{"formula": "4H-SiC (P63mc) with a substitutional Sn concentration of 1.3×10²¹/cm³ (2.78% of C lattice sites)", "case": "dopants: neutral and periodic, site: hexagonal, neighbors: 4 Si, lattice: undoped r2SCAN, site symmetry: 3m, SOC: off", "xc": "LAK on r2SCAN geometries", "remark": "not checked against measurements; another form is close in energy, and other methods may prefer it; the valence band edge is ill-defined", "theoretical mean energy of the third-lowest impurity band in the gap (above the valence band edge) [eV]": 1.14, "theoretical bottom of the third-lowest impurity band in the gap (above the valence band edge) [eV]": 0.790, "theoretical top of the third-lowest impurity band in the gap (above the valence band edge) [eV]": 1.42, "filling of the third-lowest impurity band in the gap [%]": 100, "share on Sn of the third-lowest impurity band in the gap [%]": 34, "share on Sn's neighbors of the third-lowest impurity band in the gap [%]": 21}